Simulation summary

We ran TASK on an O vacancy with added H near the interface of amorphous Al2O3 on amorphous SiO2 (1.2 Å into the amorphous Al2O3 from interface 2) (remark: one site in one model; a metastable level in HSE06; the passivant doesn't stay bonded at the defect; includes a wider rearrangement of the stack; an unsure charge correction; the same calculation in HSE06 missed its lab check) and found that its +3/+2 trap level above the valence band edge of amorphous Al2O3 is 2.54 eV.